First-principles data

When the reaction MoOCl4 → MoOCl4* (with its Mo=O added across a bond of the surface's Si, which opens) on dehydrated amorphous SiO₂ with 1.4 free OH groups per nm² and strained, exposed Si atoms (1.45 nm² periodic slab, gas held at 10 Pa) is calculated with transition-state theory on r2SCAN+rVV10 (remark: this method missed its lab check on sticking probabilities; one patch of a glass that a learned potential made; the product can fall back, so it assumes a further step that takes 1 s; the slab has a lower form; with estimated vibrations), the lg(r_net / s⁻¹) per site, competing pathways excluded, T = 150 °C is 2.3, the lg(r_net / s⁻¹) per site, competing pathways excluded, T = 250 °C is 0.4, the lg(r_net / s⁻¹) per site, competing pathways excluded, T = 350 °C is -1.8 and the lg(r_net / s⁻¹) per site, competing pathways excluded, T = 450 °C is -3.4.

We ran PBEsol ΔSCF on r2SCAN+rVV10 geometries on a surface Ru atom (bonded to H, 6 Al and 4 Ru; level with the adsorbate-free surface's top heavy atom; one of 2 alike) beside intact adsorbed Al(NMe2)3 on clean (110) surface of RuAl (coverage = 1.00/nm2) (remark: its lab check passed, but had no case like this) and found that its Ru 3d5/2 CLS relative to the substrate component is -0.06 eV.

We ran PBE0-D3(BJ) on the gas-phase reaction TaO(OH)3 → TaO(OH)2 + OH (remark: not checked against measurements) and found that its BDE at 298 K is 517.3 kJ/mol and its entropy of reaction at 298 K and 1 bar is 172 J/(mol K).

We ran a collision-limit estimate on r2SCAN-D4//PBE0-D3(BJ) on the gas-phase reaction Si(OH) → Si + OH (remark: not checked against measurements) and found that its log10 of an upper bound on the high-pressure rate constant in s⁻¹ at 200 °C is -37.6, its log10 of an upper bound on the high-pressure rate constant in s⁻¹ at 300 °C is -28.2 and its log10 of an upper bound on the high-pressure rate constant in s⁻¹ at 400 °C is -21.7.

We ran LAK with a full core hole on r2SCAN geometries on an O atom (neighbours In at 2.01 Å (which has 6 O), In at 2.05 Å (6 O), In at 2.22 Å (5 O)) in amorphous In-Ga-Zn oxide (In:Ga:Zn = 10:1:1) (defect-free, quenched sample 4, 1 eV broadening, energy scale calibrated to ZnO's measured peak) (remark: such values missed their lab check; a learned potential made the glass) and found that its O K-edge absorption onset at a cross section of 0.25 Mb is 531.17 eV, its O K-edge XAS centroid (528–548 eV) is 538.28 eV and its energy of the sole O K-edge XANES peak is 532.9 eV.

We ran HSE06-D3(BJ)//r2SCAN+rVV10 on the reaction Al (adatom) + In (top layer) → Al (top layer) + In (adatom) (an adatom's exchange into the top layer) on InP(110) clean surface (1.47 nm² supercell) (remark: not checked against measurements) and found that its activation barrier is 0.83 eV and its reverse barrier from an intermediate is 1.77 eV.

We ran optB88-vdW//r2SCAN+rVV10 on the reaction [C2H2N3]* + Hf(NMe2)4 → NMe2* + [C2H2N3]Hf(NMe2)3* (Hf(NMe2)4 = tetrakis(dimethylamido)hafnium) at a full inhibitor layer of 1,2,4-triazole (bound by triazole + OH* → C2H2N3* + H2O; 4.2 per nm²), less one molecule per cell, on a-HfO₂ (6.7 OH/nm²) (surface cell area 1.19 nm²) (remark: not checked against measurements; from a constrained structure, not a true saddle; one patch of a glass that a learned potential made) and found that its transition-state energy relative to the separated reactants is -0.18 eV and its ΔE‡ (from the adsorbed state) is 1.18 eV.

We ran ωB97M-V/SMD//B3LYP-D4 with no outer waters on the aqueous species Fe(NH₂O)(H₂O)₅²⁺ (octahedral, sextet, ligand bound by 1 O on N; ligand, in any protonation state: hydroxylamine) (remark: a ligand is largely a radical, so the oxidation state is only formal) and found that its HOMO eigenvalue is -8.943 eV, its LUMO eigenvalue (state may have diffuse character) is -0.156 eV, its ΔE_solv (continuum model) is -870.0 kJ/mol and its electric dipole moment with respect to the center of mass is 5.54 D.

We ran rev-vdW-DF2 on an ordered monolayer of the thiol C10H5F17S (R-SH → RS* + ½ H2, R = 1H,1H,2H,2H-perfluorodecyl) on bare Mo(110) surface (1-molecule cell, 3.58 molecules/nm²) (remark: this kind of calculation missed its lab check) and found that its coating thickness t (highest atom of the surface before coating to highest atom of the monolayer, H ignored) is 14.2 Å.

We ran PBEsol on r2SCAN geometries on Co migration by the vacancy mechanism in NbC (Fm-3m) (on Nb's site, paired with a vacancy of Nb) (remark: the same calculation in r2SCAN missed its lab check; the ideal crystal is unstable in this method; a lower path may be missing) and found that its diffusion activation energy at constant vacancy concentration is 3.83 eV.

When the reaction HfCl3* → HfCl2* + Cl* (further dissociation; following HfCl4 → HfCl3* + Cl*; the grafted Hf is bonded to three O of the surface) on amorphous InGaZnO₄ with no terminating surface groups (cell area 1.16 nm²) is calculated with r2SCAN+rVV10 (remark: one patch of a glass that a learned potential made; other bonds change too), the change in outward electric dipole moment per cell on forming the activated complex from the unreacted surface is -0.10 e Å and the change in the cell's outward dipole (with the products adsorbed, from the surface before the step) is -0.08 e Å.

When a pair of neutral Al and Pt atoms in vacuum (lowest-energy electronic state found) is calculated with scalar-relativistic r2SCAN, the highest occupied molecular orbital energy at a separation of 0.25 Å is -3.14 eV, the highest occupied molecular orbital energy at a separation of 0.3 Å is -3.72 eV, the highest occupied molecular orbital energy at a separation of 0.35 Å is -4.15 eV, the highest occupied molecular orbital energy at a separation of 0.4 Å is -4.48 eV, the highest occupied molecular orbital energy at a separation of 0.45 Å is -4.79 eV and the highest occupied molecular orbital energy at a separation of 0.5 Å is -5.58 eV.

We ran ωB97M-V/SMD//B3LYP-D4 with no outer waters on the aqueous conversion of [MnF4(H2O)2]⁻ (octahedral, quintet) to [MnF4(H2O)]⁻ (square pyramidal, quintet) (atom balance closed with H2O(liq)) (remark: not checked against measurements) and found that its Gibbs energy change under standard-state conditions at 25 °C is 5.7 kJ/mol.

We ran ωB97X-D3(BJ) on gaseous TaCl2Br3⁺ (doublet, rearranged, cation of: tribromodichlorotantalum) and found that its d_min(Ta–Cl) is 2.219 Å and its d_min(Ta–Br) is 2.338 Å.

When the third transition state in the aqueous cleavage of the Si-O bond of Si(CH3)(OH)2-OSiH3 (a cluster model of a low-k organosilicate) by two HF (3 further explicit waters, etchant at 1 mol/L, its parts already together, associative path; at this point: Si-O breaks) is calculated with ωB97M-V/SMD//B3LYP-D4, the Wiberg bond index of the Si–O bond to the leaving group is 0.18, the net atomic charge of the silicon centre from intrinsic atomic orbitals is 1.86 e and the net atomic charge of the leaving O from IAO population analysis is -0.88 e.

We ran HSE06 (relaxed in HSE06) on O interstitial in amorphous In-Ga-Zn-O (In:Ga:Zn = 2:1:1) (at a site where it rests at charge 0 as a peroxide ion, with O bonded to Zn at 2.09 Å, Zn at 2.13 Å, In at 2.36 Å, and O bonded to Ga at 1.95 Å, Zn at 2.08 Å, In at 2.36 Å) (remark: a learned potential made the glass; not checked against measurements, and a related check on crystals missed; the RPA puts such levels lower in energy; one site in one model; includes a lasting rearrangement of the glass) and found that its transition level (0/2−) below Ec is 1.02 eV.

When substitutional P on Cu sites at the θ-CuAl₂ (112)[11̄0] symmetric tilt boundary (segregant areal density 1.21 nm^-2) is calculated with RPBE (remark: not checked against measurements; may include another fault beside the boundary; a lower structure may exist), the E_seg (best site, relative to the matching site in bulk CuAl₂, negative if bound) is -0.11 eV.

We ran r2SCAN+rVV10 on rescaled rev-vdW-DF2 geometries on a single Mg dopant replacing a host atom 2.2 Å under the Ti(0001) surface (remark: the same calculation in rev-vdW-DF2 missed its lab check on pure metals; magnetic, but relaxed without spin) and found that its reaction energy ΔE for host + Mg(s) → Mg-substituted host + Ti(s) is 0.73 eV.

When the reaction cyclo[CH2CH2CH2CHCH]* → cyclo[CH2CH2CHCHCH]* + H* on Ni-terminated δ-Ni2Si(100) (axes b < a < c) is calculated with harmonic transition-state theory on optB88-vdW//rev-vdW-DF2 (remark: the same calculation in rev-vdW-DF2 missed its lab check on barriers), the decadic logarithm of the forward rate coefficient in s⁻¹ at 200 °C is 4.0, the decadic logarithm of the forward rate coefficient in s⁻¹ at 300 °C is 5.7, the decadic logarithm of the forward rate coefficient in s⁻¹ at 400 °C is 6.8, the common logarithm of the rate constant of the back reaction in s⁻¹ per site, at 300 °C and unit coverages is 8.5 and the log₁₀ of the surface reaction probability per collision from the gas phase at 300 °C is 0.0.

We ran r2SCAN on HSE06 geometries on a defect pair of a vacancy on the O sublattice and a vacancy on the Al sublattice (V_O–V_Al) in θ-alumina (C2/m) (charge -2, spin 1/2, on the Al site with 4 O at a mean 1.77 Å and the O site with 3 Al at a mean 1.83 Å, about Cs symmetry, nucleus: Al with 6 O at 1.84 to 1.96 Å, part of the defect, 4.75 Å from the atom with the most spin) (remark: the isotropic part lacks core polarization) and found that its isotropic hyperfine parameter a for ²⁷Al is -0.45 MHz and its ²⁷Al anisotropic hyperfine constant b (A∥ = a + 2b) is 0.29 MHz.

We ran r2SCAN+rVV10 on Fe_W–H_ad complex in free-standing monolayer 2H-WSe₂ (remark: the same atoms are lower as another defect; such values missed their lab check) and found that its donor level (+/0) above Ev is 0.25 eV, its donor level (+/0) below Ec is 1.45 eV, its defect level ε(+1/0) with respect to the vacuum level is -5.09 eV, its acceptor level (0/−) above Ev is 1.11 eV, its acceptor level (0/−) below Ec is 0.59 eV and its defect level ε(0/-1) with respect to the vacuum level is -4.24 eV.

When Sn on Zn's site in zinc-blende ZnS (F-43m) (net spin 1 μB at charge +1 and 0 μB at charge 0) is calculated with HISS (remark: such values missed their lab check), the Franck–Condon relaxation energy in charge state +1 after a vertical transition from charge state 0 is 0.66 eV, the Huang–Rhys factor in charge state +1, starting from the geometry of charge state 0 is 36, the effective harmonic phonon energy of the q = +1 potential energy curve in the +1/0 configuration coordinate diagram is 17 meV, the Franck–Condon relaxation energy in charge state 0 after a vertical transition from charge state +1 is 0.68 eV, the Huang–Rhys factor in charge state 0, starting from the geometry of charge state +1 is 35 and the effective harmonic phonon energy of the q = 0 potential energy curve in the +1/0 configuration coordinate diagram is 18 meV.

We ran r2SCAN+rVV10 on the N adatom on the clean buckled-dimer Ge(100)-p(2×2) surface (adsorbate loading of 0.78 per nm²) (remark: the gap nearly closes, so it's sensitive to the cell and method; a bond of the surface opens) and found that its q_ads (Bader, net) is -1.49 e, its vacuum-level change caused by the adsorbate is -0.01 eV and its adsorbate magnetic moment, Hirshfeld spin analysis, magnitude is 0.13 μB.

We ran HSE06 ΔSCF on r2SCAN geometries on F on O's site next to N on O's site in β-Ga2O3 (C2/m) (charge 0, on the O site with 3 Ga at 1.84 to 1.94 Å and the O site with 4 Ga at 1.87 to 2.07 Å, atom: F with 3 Ga at 1.88 to 2.25 Å, part of the defect) (remark: such values missed their lab check, which had only other elements) and found that its F 1s binding energy minus that of fluorine substituting for oxygen in charge state +1 is -0.72 eV.